Task: estimate the result of a mean-field microkinetic model on optB88-vdW//rev-vdW-DF2 (worse than guessing on published processes) for Al-terminated Ni$_{2}$Al$_{3}$(10$\bar{1}$1) under thermal ALD of Ni$_{2}$Al$_{3}$ with Ni(iPr-amd)2, Al(CH$_{3}$)$_{3}$ and H$_{2}$ pulses in that sequence (doses: 10 Pa for 2 s then 100 Pa for 10 s then 100 Pa for 10 s, with 5 s purges, iPr-amd: N,N'-diisopropylacetamidinate) (remark: this model missed its lab check; the precursor already loosens a ligand as it lands; the model has no sink for the precursor's carbon, so any that stays limits growth; saturation is unsure, as dense layers rebuild the surface; no growth of Ni2Al3, with solid AlN favoured; that may be false, as this functional puts deposition too far uphill).
Answer: net areal density of Al atoms added per cycle at 100 °C 0.00 atoms/nm², net areal density of Ni atoms added per cycle at 100 °C 0.00 atoms/nm², net areal density of Al atoms added per cycle at 300 °C 0.00 atoms/nm² and net areal density of Ni atoms added per cycle at 300 °C 0.00 atoms/nm²